Formula	Space group	Case	Functional	Remark	Result
tetragonal Fe₄Co₃	#139	-	DFT-PBEsol	-	volume 11.0 Å³/atom
monoclinic Au₆Cu₂Ga	#12	neutral antisite Au on the Cu sublattice (Au_Cu), 36-atom host supercell, chemical potentials taken from the elemental phases	PET-MAD-S 1.6 (machine-learned potential)	-	defect formation energy 0.17 eV
trigonal TiMo₂Se₂Te₄	#156	neutral Te vacancy defect (Vac_Te) (site 1 of 4), 36-atom host supercell, chemical potentials taken from the elemental phases	MS0	doubtful: it includes the strain energy of another functional's geometry	defect formation energy 2.74 eV
monoclinic CaMnF₆	#12	(100) facet, 7.8 Å slab	DFT-PBEsol	-	calculated band gap 2.25 eV
monoclinic LaTeO₄F	#12	(110) facet, 11.8 Å slab	r²SCAN+D3(BJ)-ATM	-	surface energy 0.61 J/m2
tetragonal Ca₂Zn₄In₃Ga	#115	-	DFT-r2SCAN	-	lattice constant a 4.236 Å; lattice constant c 11.99 Å
Pt2GeSi2	P-1	neutral Si vacancy (4-fold site), 30-atom cell	DFT-r2SCAN	-	mean outward shift of the defect site's first shell of neighbours 0.061 Å; largest shift of a host atom 0.118 Å
KAsS3	P21	neutral K vacancy, 30-atom cell	DFT-HSE06	-	calculated widest gap near the Fermi level 2.600 eV; calculated gap between filled and empty levels 0.000 eV
tetragonal TiTa₈	#139	(100) facet, 9.8 Å slab	HSEsol	-	calculated band gap 0.00 eV
tetragonal ZrAuGe₂	#129	(101) facet, 14.4 Å slab	DFT-r2SCAN	-	work function 4.92 eV
YScInAl	P4mm	neutral Y-on-In antisite, 32-atom cell	DFT-HSE06	-	density of states within about 0.4 eV of the Fermi level 0.550 states/eV per atom
orthorhombic BaGa₄O₇	#31	Pb dopant on a Ga site (Pb_Ga) (site 2 of 2), 1/16 substitution	AM05	-	net spin moment of the cell 1 μB; largest spin moment on one atom 0.260 μB